First-principles data

At the HSE06 hybrid DFT level, the N_{O}-Na_{Mg} associate in B1 MgO (charge +3, spin 1/2, about C1 symmetry, nucleus: Na with 5 O at 2.13 to 2.27 Å and 1 N at 2.31 Å, part of the defect, 2.31 Å from the atom with the most spin) (remark: the isotropic part lacks core polarization) shows a ²³Na HFC principal value Ai (smallest in magnitude) of -3.77 MHz, a ²³Na HFC principal value Ai (middle in magnitude) of -5.32 MHz and a principal ²³Na hyperfine coupling constant (largest in magnitude) of -6.47 MHz.